## CdHgS2 (No. 115), +4.5% [110]/[001] shear strain
HSE06@PBE results
theoretical direct gap Eg,dir: 1.103 eV

## SnSiGe2 (P-4m2)
PW91 results
remark: doubtful: the gap is so narrow that the bands may be crossed or inverted
theoretical direct gap Eg,dir: 0.149 eV

## WMoS3Se (No. 156), at a pressure of 2 GPa
PBE0@PBE results
theoretical direct gap Eg,dir: 3.011 eV

## AlB2P2As (No. 44), -2% uniaxial strain parallel to [010]
HSE06@PBE results
remark: doubtful: the step to a band edge, which was taken from another method's bands, may not hold here
theoretical direct gap Eg,dir: 1.164 eV

## LiInCl4 (No. 166)
PBE+D3(BJ) results
theoretical direct gap Eg,dir: 2.396 eV

## Mg2GeSiO6 (No. 9), +3.6% uniaxial strain parallel to [010]
r2SCAN meta-GGA results
theoretical direct gap Eg,dir: 4.350 eV

## tetragonal lanthanum vanadate (No. 141)
r²SCAN+rVV10 results
theoretical direct gap Eg,dir: 3.363 eV

## B1 lithium hydride, ε_biax = -2% in the (111) plane
r2SCAN meta-GGA results
theoretical direct gap Eg,dir: 3.611 eV